{"compound": "orthorhombic PaNiKS₃", "space_group": "Cmcm, no. 63", "method": "DFT (r2SCAN)", "Vzz at the K nucleus [×10²¹ V/m²]": -0.92, "ηQ(K)": 0.10, "K quadrupolar coupling magnitude [MHz]": 1.34, "position of the highest-frequency peak in the potassium NQR spectrum [MHz]": 0.671, "Vzz at the Ni nucleus [×10²¹ V/m²]": 1.98, "ηQ(Ni)": 0.15}